Simulation summary

compound, symmetry, functional, crystal elongation from the Wulff construction, Wulff shape flatness, fractional area of the dominant set of symmetry-equivalent faces on the Wulff polyhedron [%], Wulff-shape surface energy Σγ_hkl A_hkl/ΣA_hkl [J m-2], ΔE_f (5 nm particle) [eV atom⁻¹], Wulff shape sphericity Ψ
Sr3Bi2O, Cmcm, r2SCAN+rVV10, 1.02, 1.18, 21, 0.67, -1.503, 0.95